Formula & Case & Method & Ni-O distance at the transition state (a bond that the reaction forms) [Å] & Ni-C distance at the transition state (a bond that the reaction breaks) [Å] & Lower bound on the transition state's imaginary frequency [cm-1] \\
\hline
hydroxylated (101) surface of α-cristobalite SiO2, 4.9 OH nm⁻², all single silanols & reaction Ni(CO)4 → Ni(CO)3* + CO (neutral ligand's displacement), surface supercell of 1.63 nm² & r2SCAN+rVV10 & 2.81 & 2.93 & 42 \\